[DFT-PBE] Y2Co7B3 (space group P6/mmm, No. 191): volume per atom = 11.6 Å³ per atom